Simulation summary

Formula	Symmetry	Case	Functional	Calculated band-gap energy [eV]	measured
BaPd$_{2}$AsSb	I4/mmm, No. 139	+6.75% shear strain between [001] and [110]	SG4	0.00	-
C$_{3}$H$_{3}$IN$_{2}$O$_{3}$	P2$_{1}$/m, No. 11	at 4.5 GPa	HSE06+D3(BJ)	3.31	-
zinc-blende CdSe	F-43m	+2.4% biaxial strain in the (110) plane	HSE06	1.28	unstrained CdSe (zincblende, F-43m): band gap = 1.7 eV (300 K)
TeO$_{2}$	Aea2, No. 41	-	LDA+SOC	0.00	TeO2 (amorphous): optical gap = 3.37 eV
FeCoPd$_{4}$Ni$_{10}$	C2/m, No. 12	+1% uniaxial strain along [010], other dimensions held	r2SCAN	0.00	-
Sr2VNbO6	C2/m	spins alternating (001) planes	r2SCAN	0.00	-
HfZrTaTe6	P3m1	-	rev-vdW-DF2	0.00	-
ordered Au$_{2}$Al$_{0.5}$Ga$_{0.5}$	Pmc2$_{1}$, No. 26	-	r2SCAN+SOC	0.00	-
LuF$_{3}$	Pm-3m, No. 221	+2.4% uniaxial strain along [001]	HSE06@PBE	9.12	-
PbSi$_{5}$	Fmm2, No. 42	-3% uniaxial strain along [100]	HSE06	0.00	-
Y$_{2}$CBrCl	Cm, No. 8	Cm order	HSE06+D3	1.66	-
HfO$_{2}$	P4$_{2}$/nmc, No. 137	+1.5% shear strain between [001] and [110]	r2SCAN0	7.50	unstrained HfO2 (phase not stated): band gap = 6.0 eV
Al$_{4}$CO$_{4}$	Cmc2$_{1}$, No. 36	+1% biaxial strain in the (001) plane	PBEsol	3.75	-
Hf$_{4}$ZrSe$_{8}$Te$_{2}$	P3m1, No. 156	at 4 GPa	HSE06	0.00	-
alpha-B	-	+0.8% biaxial strain in the (11-20) plane	LDA	1.49	unstrained B (phase not stated): band gap = 1.5 eV (0 K)
Cs$_{2}$Na$_{2}$Mg$_{4}$Sb$_{3}$As	I4mm, No. 107	-	HSE06	1.25	-
Sr2CaB2Se6	C2/m	-	LDA	1.31	-
Zn2HgTe3	P1	+1.2% uniaxial strain along [001]	HSE06	0.62	-
MoTiSe$_{4}$	Cmmm, No. 65	-	HSE06	0.00	-
NaAu$_{3}$TiTe$_{4}$	P-43m, No. 215	-	DD-PBE0	1.15	-
Cs2LiCrH6	P-3m1	on the lattice of Rb2LiCrH6	WC	2.26	-
CaCu$_{2}$O$_{3}$	Pmmn, No. 59	+0.5% biaxial strain in the (001) plane	MGGAC	0.00	-
MgIn2HfO6	R-3	-	PBEsol	2.55	-
1T-HfTe2	P-3m1	+1.6% uniaxial strain along [11-20], other dimensions held	HSE06+D3(BJ)	0.00	-